Calculated properties

formula, case, functional, remark, Cu 2p3/2 core-level binding energy relative to E_F (calibrated against one experimental peak) [eV], Cu 2p3/2 relative binding energy (substrate line set to zero) [eV]
clean Cu(100), "surface Cu atom (bonded to H and 8 Cu, and to Si of the adsorbate; 0.1 Å above the adsorbate-free surface's top heavy atom; one of 2 alike) beside the adsorbed product of the step SiH2Cl2 → SiH2Cl* + Cl*, 0.99 nm⁻² coverage", RPBE ΔSCF on r²SCAN+rVV10 geometries, "its lab check passed, but had no case like this; the product may have lower forms", 933.04, 0.23